When interstitial hafnium (Hfᵢ) diffusion in ordered Si₀.₅Ge₀.₅ (ordered zinc-blende, singly positive, unpaired electrons: 3) is calculated with RPA+ on HSE06's orbitals (remark: If the spin changes on the way, to 1 unpaired electrons, the barrier in r2SCAN could be as low as 1.88 eV; If the spin changes on the way, to 1 unpaired electrons, the barrier in HSE06 could be as low as 1.95 eV; The program warned of gap_may_close), the migration energy Em for 3D transport is 2.22 eV.
We ran RPA+ on r2SCAN's orbitals on P migration by the interstitial mechanism in GeO2 (rutile, charge +5) (remark: r2SCAN's barrier changed by +0.40 eV from the smaller supercell to the larger, so it may not be converged in the cell's size; this method missed its lab check) and found that its Em along [0 0 1] is 1.74 eV.
When interstitial gold (Auᵢ) diffusion in boron nitride (zinc-blende, singly positive) is calculated with RPA+ on HSE06's orbitals (remark: HSE06's own value at that k-point differs by 0.58 eV from that with the cell's usual sampling, so the defect's levels disperse or its state differs; this method missed its lab check), the migration energy Em for 3D transport is 3.54 eV.
When interstitial magnesium (Mgᵢ) diffusion in gallium nitride (wurtzite, doubly positive) is calculated with CCSD(T) embedded in RPA+ (remark: this method missed its lab check), the migration energy Em for 3D transport is 2.18 eV.
We ran HSE06 on a learned potential's paths on interstitial indium (Inᵢ) diffusion in corundum-type indium sulfide (ion charge: 3, path: the easiest) and found that its diffusion energy barrier is 1.14 eV.
When B migration by the interstitial mechanism in InP (zinc-blende, charge +1) is calculated with RPA+ on r2SCAN's orbitals, the migration energy Em for 3D transport is 0.92 eV.
When interstitial aluminum (Alᵢ) diffusion in zirconia (monoclinic, triply positive) is calculated with r2SCAN (remark: this method missed its lab check), the migration barrier in the (1 0 0) plane is 2.29 eV.
When V_Si-mediated Sb_Si diffusion in silicon carbide (F4̄3m) (3C, singly positive, unpaired electrons: 2) is calculated with r2SCAN, the migration barrier for 3D percolation is 5.91 eV and the highest transition state energy for dopant hopping is 4.97 eV.